Computed values

aniline adsorbed on a free monolayer of h-BN, molecularly adsorbed at 0.74 per nm² by r2SCAN+rVV10 → shortest nonbonded distance from adsorbate C to surface B 3.24 Å